With MACE-MPA-0 (machine-learned potential), we obtain for LuLaN2 in No. 123 an average volume per atom of 16.2 Å^3/atom.
Calculations on the (110) surface of HgTe in F-43m (6.9 Å film) with DFT (LDA) yield an IP of 5.14 eV. In the lab, HgTe (F-43m) shows an ionisation energy of 5.5 eV (photoelectric threshold).
Calculations on the (010) surface of GaAlN2 in Pmc21 (5.5 Å film) with DFT (r2SCAN) (remark: doubtful: it includes the strain energy of another functional's geometry) yield an E_surf of 1.72 J/m².
Calculations on TiHfSr2O6 in No. 225 with PET-MAD-S 1.6 (machine-learned potential) yield an average volume per atom of 12.9 Å^3/atom.